compound & space group & functional & states at Fermi level with spin-orbit coupling [per eV per atom] \\
\hline
Mg$_2$Pd$_5$Au$_2$ & C2/m & r2SCAN meta-GGA & 0.40 \\